Simulation summary

* hafnon (hafnium silicate), Si(Hf)-F(O), charge +1, atom: Si with 5 O at 1.70 to 1.99 Å and 1 Si at 2.55 Å, part of the defect: r²SCAN Bader charge of Si (ground state) 3.20 e, change in the Bader charge of Si (from the perfect crystal) 0.01 e
* a bilayer of PtSSe (S-Pt-Se from the bottom) on GaS in AbbA AcB stacking, sites lettered from the bottom, anions in capitals, strained to a common lattice: HSE06-D3(BJ) on r²SCAN+rVV10 geometries (remark: not checked against measurements) electrostatic potential step (vacuum above minus below) 729.2 mV
* SiCl4* dissociation to SiCl3* + Cl* on the (100) face of Ni-terminated δ-Ni2Si, axes chosen so that b < a < c, carrying 13.4 Si per nm², 1.05 nm² cell: optB88-vdW//rev-vdW-DF2 (remark: the same calculation in rev-vdW-DF2 missed its lab check on clean surfaces' barriers; the surface itself rearranges; the saddle is mainly another motion than the bond's breaking) reverse activation barrier from the separately adsorbed products 2.00 eV
* H3PO4-aided breaking of the Ge-H bond of GeH3-H by H2O under aqueous conditions, 3 further explicit waters, etchant at 1 mol/L, direct path with no adduct: r²SCAN-D4/SMD//B3LYP-D4 (remark: this method missed its lab check; ωB97M-V's barriers for Ge and SiGe are far above those from measured etch rates) Gibbs energy barrier at 25 °C (largest rise from the reactants or any minimum reached first) 149.4 kJ/mol, log10 of the Eyring rate per bond in s⁻¹ (25 °C, 1 mol/L of etchant) -13.4
* bare Pt(111), surface Pt atom (bonded to 9 Pt, and to N of the adsorbate; 0.2 Å above the adsorbate-free surface's top heavy atom) beside intact adsorbed SiMe3(NMe2), coverage 0.94 per nm²: r²SCAN+rVV10 shortest bond length Pt-Pt 2.80 Å, longest bond length Pt-Pt 2.95 Å, bond length Pt-N (to the adsorbate) 2.24 Å
* O-vacancy defect near the interface between Al2SiO5 and GaN(0001), 3.3 Å into the amorphous Al2SiO5 from interface 2, the N face, (000-1), of GaN against Al2SiO5, at a site bonded to 1 Al + 1 Si: r²SCAN (remark: one site in one model; one charge is only metastable; a nearby site is lower; a lower state of another sort isn't counted; includes a wider rearrangement of the stack; a lower structure may be missing; the same calculation in HSE06 missed its lab check) transition level above valence band of GaN (+2/+1) 2.79 eV
* a-InGaZnO4 (6.9 OH/nm²), band of the bend of OH bonded to Ga and In (one mode per cell) at the reacting site before the step O-H* + O-Si(SiCl3)Cl2* → (O)2Si(SiCl3)Cl* + HCl (earlier: Si2Cl6 binds at O-H and loses Cl as HCl; SiCl3 = trichlorosilyl), 1.2 nm² cell: rev-vdW-DF2 (remark: not checked against measurements; one small patch, and a learned potential made the glass) infrared intensity (per cell, field normal to the surface) 1.2 km/mol
* dissociation of adsorbed Hf(NH3)I2 into adsorbed Hf(NH3)I and I on the Hf/N-terminated HfN(100) surface: harmonic transition-state theory on RPBE//rev-vdW-DF2 log10 of the forward rate constant in s⁻¹ (200 °C) 9.2, log10 of the forward rate constant in s⁻¹ (300 °C) 9.9, log10 of the forward rate constant in s⁻¹ (400 °C) 10.4
* B1 tantalum carbide, Re(Ta) center: GGA-PBEsol (remark: not checked against measurements) change in formation energy at a hydrostatic volume change of -1.5% -66 meV, change in formation energy at a hydrostatic volume change of +1.5% 64 meV, change in formation energy at -2% biaxial strain in the (001) plane -171 meV, change in formation energy at +2% biaxial strain in the (001) plane 125 meV, change in formation energy at -1% strain under uniaxial stress along [100] -33 meV, change in formation energy at +1% strain under uniaxial stress along [100] 28 meV
* HfO2 in Pca21, Sr on Hf's site next to Sr on Hf's site, charge -1, spin 1/2, about C1 symmetry: DD-PBE0 on HSE06 geometries (remark: the electron may be partly the host's own) net spin on all the Hf atoms -0.01 electrons, net spin on all the O atoms 0.99 electrons, net spin on all the Sr atoms 0.02 electrons
* a-GaZnO (Ga:Zn = 1:5), Zn atom (bonded to 4 O; 2.96 Å from the defect) at an O vacancy holding two H (charge +2; as one H on metal and a hydroxyl; the missing O was bonded to 4 Zn; nearest metals Zn at 1.9 Å, Zn at 1.9 Å, Zn at 2.3 Å, Zn at 2.9 Å and Zn at 3.1 Å): LAK on r²SCAN geometries (remark: such values missed their lab check; a learned potential made the glass) quadrupole coupling C_Q of ⁶⁷Zn 32.7 MHz
* a Si vacancy near the interface of nitrided SiO2 on the polar faces of 4H-SiC, 3.2 Å into the 4H-SiC from interface 1, the Si face, (0001), of 4H-SiC against nitrided SiO2, at a site bonded to 4 C: HSE (remark: one site in one model; the defect moves or rebonds away from this site; its rebonding leaves an atom further out short of a bond; this method missed its lab check) vertical level above valence band of 4H-SiC (charge +2 to +1) 1.41 eV, relaxation energy after the vertical transition (charge +2 to +1) 0.40 eV, vertical level above valence band of 4H-SiC (charge +1 to +2) 0.58 eV, relaxation energy after the vertical transition (charge +1 to +2) 0.43 eV, mass-weighted displacement ΔQ between the charge states (+2/+1) 0.9 amu^½ Å
* cubic gallium antimonide (GaSb) in No. 216, primary Ga recoil, bonded to 4 Sb, 144-atom cell at 0 K, kicked along [-1 0.15 0.55], 46° from pointing at a bonded neighbour, on a line that passes 1.2 Å from the Sb atom 4.9 Å ahead: r²SCAN molecular dynamics farthest excursion of the struck atom (after a recoil of 6.91 eV) 3.22 Å, farthest excursion of the struck atom (after a recoil of 8.29 eV) 3.46 Å, farthest excursion of the struck atom (after a recoil of 9.95 eV) 3.61 Å, farthest excursion of the struck atom (after a recoil of 11.9 eV) 3.71 Å, farthest excursion of the struck atom (after a recoil of 14.3 eV) 3.77 Å, farthest excursion of the struck atom (after a recoil of 17.2 eV) 3.79 Å
* (001)-oriented polar orthorhombic ZrO2 (space group Pca2_1) between short-circuited titanium-terminated TiN(111) electrodes, 8 cation planes thick, rock-salt TiN strained to fit the film, abrupt single-domain model, polarization counted from cubic fluorite, with 1/2 O removed for each outermost cation at its top interface, polarized toward the top interface: PBEsol on r²SCAN+rVV10 geometries (remark: not checked against measurements; includes any change in the interface's reconstruction) energy change from the stoichiometric interface (relative to O2 at 0 K, uncorrected) 5.12 eV per O removed
* α-cristobalite SiO2 (101) with silanol number α_OH = 4.9 nm⁻² (single silanols), surface O atom (bonded to H and Si, and to In of the adsorbate; donating an H bond to O; 0.3 Å below the adsorbate-free surface's top heavy atom) beside intact adsorbed InMe2Cl, coverage 0.61 per nm²: HSE06 ΔSCF on r²SCAN+rVV10 geometries (remark: its lab check passed, but had no case like this) core-level O 1s binding energy (from the vacuum level of the adsorbate-free surface, calibrated to one measured line) 538.99 eV, core-level O 1s binding-energy shift (relative to the substrate's own line) 1.03 eV
* cubic gallium phosphide, V(Ga)-O(P), charge -1, spin 1/2, about C1 symmetry, nucleus: P with 4 Ga at 2.36 to 2.41 Å, 3.97 Å from the atom with the most spin: HSE net spin on the atom (in its Voronoi cell) 0.040 electrons, net s spin on the atom (in its PAW sphere) 0.002 electrons, net p spin on the atom (in its PAW sphere) 0.024 electrons
* alpha-alumina, F(O)-Cl(O), charge -1, spin 1/2, about C1 symmetry, nucleus: Al with 5 O at 1.83 to 2.14 Å, 2.48 Å from the atom with the most spin: r²SCAN on HSE06 geometries (remark: this charge is never the stable one; the isotropic part lacks core polarization) isotropic ²⁷Al hyperfine coupling a 400 MHz, axial ²⁷Al hyperfine coupling b (A∥ = a + 2b) 16.9 MHz
* o-ZrO2 (Pca2₁, polar), (011) film at -2% biaxial strain, lowest unconstrained path found for polarization reversal in 32 formula units: HSE06 on r²SCAN+rVV10 geometries calculated band gap (at the transition state) 5.62 eV
* second intermediate in the aqueous cleavage of the Si-N bond of Si(NHSiH3)(NH2)2-NH2 (a cluster model of silicon nitride) by HF with H3PO4, 3 further explicit waters, etchant at 1 mol/L, its parts already together, associative path; at this point: adduct: B3LYP-D4/C-PCM Si-N distance (bond to the leaving group) 1.981 Å
* quartz-type germanium dioxide, F(O) center, net spin 1 μB at charge 0 and 0 μB at charge -1, in a metastable form at charge 0: HSE (remark: one charge is never the lowest (negative U); it has rearranged away from the named sites) transition level above valence band (0/-1) 3.80 eV, transition level below conduction band (0/-1) 1.78 eV
* F-Si(100) surface (2×1, 1 F on each dimer atom), etch step Br2(g) → Br (on a further Si) + Br (on a further Si), with the surface's Si-Si parted (the first reaction of Br2 near the Si-Si back bond of (*Si)SiF3; once the site has reacted with 2 F2), 1.18 nm² cell: HSE06-D3(BJ)//r²SCAN+rVV10 with a ωB97M-V cluster correction (remark: r2SCAN+rVV10 missed its lab check on barriers; another bond may react more easily) activation barrier (from the adsorbed state) 0.72 eV, transition-state energy (relative to the separated reactants) 0.47 eV, reverse barrier 3.34 eV, overall barrier (largest rise from any state to a later one) 0.72 eV
* As on Ga's site near the interface of HfO2 on GaAs(110), 4.9 Å into the GaAs from interface 2, the lower (110) face of GaAs against HfO2, at a site bonded to 4 As: TASK (remark: one site in one model; the same calculation in HSE06 missed its lab check) transition level above valence band of GaAs (+2/+1) 0.18 eV, transition level above valence band of GaAs (+1/0) 0.60 eV, transition level above valence band of GaAs (0/-2) 1.18 eV
* phosphosilicate glass with one P to eight Si (modelled as Si32P4O74), reaction Si-O + CH3OH → Si-OCH3 + H-O of one molecule with one Si-O bond, at one 1.62 Å bond picked as typical, with the attacked Si bonded to 4 O, and the leaving O to 2 Si at an angle of 131° to the bond: rev-vdW-DF2 on r²SCAN+rVV10 geometries (remark: barely checked against measurements; the glass is a bond-switching model; probably about 0.2 eV too low, to judge by coupled cluster on molecules) transition-state energy (relative to the free gas and the empty glass) 1.87 eV, activation barrier (from the molecule's lowest state beside the bond) 2.02 eV
* the reaction H2O2* → OOH* + H* on Ir(111) precovered with 7.8 CO per nm², 1.03 nm² cell: r²SCAN+rVV10//rev-vdW-DF2 (remark: the same calculation in rev-vdW-DF2 missed its lab check on clean surfaces' barriers; the layer rearranges into a higher form than its reference, and a lower one may exist; any barrier to entering the layer is left out) energy of the transition state relative to the gas-phase reactant 0.02 eV
* the aqueous oxidation of the Si-Si bond of SiH-Si at a corner of a ten-atom cage cut from silicon and capped with H, as on a (111) face (a cluster model of silicon) by H2O2 with NH3, 3 further explicit waters, etchant at 1 mol/L, its parts already together, an alternative to the lowest path found, multistep oxidation: LC-ωPBE-D3(BJ)/SMD//B3LYP-D4 (remark: this method missed its lab check) Gibbs energy barrier at 25 °C (largest rise from the reactants or any minimum reached first) 117.4 kJ/mol
* Ga2O3 in the amorphous phase, Ga atom (neighbours O at 1.84, 1.88, 1.96, 1.96 and 2.02 Å; nearest metal Ga at 2.97 Å; 2.41 Å from the defect) at interstitial H (charge +1; as a hydroxyl; nearest metals Ga at 2.4 Å, Ga at 2.4 Å, Ga at 2.5 Å, Ga at 2.5 Å and Ga at 2.6 Å): r²SCAN ΔSCF (remark: not checked against measurements; a learned potential made the glass; without the cell's charged background, about 0.2 eV higher per unit of positive charge) core-level Ga 2p binding-energy shift (relative to its element's mean in the defect-free film) 0.03 eV
* ZnSe (F-43m) with Al on 1.56% of the Zn sites (3.4×10²⁰ cm⁻³), periodic array of neutral dopants, at the undoped r2SCAN lattice, no spin-orbit coupling: TASK on r²SCAN geometries (remark: the same calculation in HSE06 missed its lab check) calculated change in the band gap (undoped host with as many electrons in jellium) -0.018 eV, rise of the absorption edge (undoped host with as many electrons in jellium) 0.831 eV, optical effective mass (undoped host with as many electrons in jellium) 0.320 m_e, unscreened plasma energy (undoped host with as many electrons in jellium) 1.22 eV
* wurtzite AlN in P63mc, Zn on Al's site next to a vacancy of Al, charge 0, spin 1, about Cs symmetry, nucleus: Al with 4 N at 1.87 to 1.88 Å, 5.11 Å from the atom with the most spin, mean of 2 alike: DD-PBE0 on HSE06 geometries (remark: the ground state is unsure; may be spin-contaminated; the isotropic part lacks core polarization) isotropic ²⁷Al hyperfine coupling a -14.5 MHz, axial ²⁷Al hyperfine coupling b (A∥ = a + 2b) 0.67 MHz
* GeS2 glass, reaction S-S + CH3OH → S-OCH3 + H-S of one molecule with one S-S bond, at one 2.06 Å bond picked for a low transition state, with the attacked S bonded to 1 S and 1 Ge, and the leaving S to 1 S and 1 Ge at an angle of 100° to the bond: PBE0-D3(BJ) on r²SCAN+rVV10 geometries (remark: not checked against measurements; a learned potential made the glass) energy of the molecule beside the bond before it reacts (relative to the free gas and the empty glass) -0.59 eV
* Ge(100)-(2×1):H,OH with one of each on every dimer and all OH along the same edge of the row, C atom (in C5H2F6O2; bonded to O and 2 C, and to O of the surface) of reacted hexafluoroacetylacetone (enol) (turned into C5H3F6O3 (with OH from the slab, on Ge)), coverage 0.78 per nm²: r²SCAN ΔSCF on r²SCAN+rVV10 geometries (remark: not checked against measurements; other products may be lower) core-level C 1s binding-energy shift (relative to C bonded to O and 2 C in gaseous Hhfac, 1.23, 1.43 and 1.54 Å from its heavy neighbours) -1.34 eV, initial-state part of the C 1s shift (relative to C bonded to O and 2 C in gaseous Hhfac, 1.23, 1.43 and 1.54 Å from its heavy neighbours) 0.15 eV, final-state (screening) part of the C 1s shift (relative to C bonded to O and 2 C in gaseous Hhfac, 1.23, 1.43 and 1.54 Å from its heavy neighbours) -1.49 eV
* wurtzite gallium nitride, V(Ga)-Cd(Ga), net spin 0 μB at charge 0 and 1 μB at charge -1, in a metastable form at charge -1: HISS (remark: the same atoms are lower as another defect; a lower electronic state was found; such values missed their lab check) relaxation energy (charge 0, from the geometry of charge -1) 1.12 eV, Huang Rhys factor (charge 0, from the geometry of charge -1) 30, effective phonon energy (charge 0, along the 0/-1 configuration coordinate) 34 meV, relaxation energy (charge -1, from the geometry of charge 0) 1.09 eV, Huang Rhys factor (charge -1, from the geometry of charge 0) 32, effective phonon energy (charge -1, along the 0/-1 configuration coordinate) 31 meV
* amorphous In-Zn oxide (In:Zn = 5:1), O atom (bonded to 2 In and 2 Zn; 2.50 Å from the defect) at an O vacancy holding one H (charge +1; as H on metal; the missing O was bonded to 3 In and 1 Zn; nearest metals In at 1.8 Å, In at 2.0 Å, Zn at 2.2 Å, In at 2.4 Å and In at 3.4 Å): LAK on r²SCAN geometries (remark: such values missed their lab check; a learned potential made the glass; includes a lasting rearrangement of the glass; the sign means little, as η is near 1) quadrupole coupling C_Q of ¹⁷O -2.80 MHz